{"formula": "Ga6Al2As7Sb", "sg": "Pmm2", "case": "neutral As vacancy (VAs) (site 2 of 4), 32-atom cell", "xc": "mBEEF", "remark": "doubtful: the moment doesn't fit the electron count, so bands are partly filled on this k-mesh", "net spin moment of the cell [μB]": 0.778, "largest spin moment on one atom [μB]": 0.111}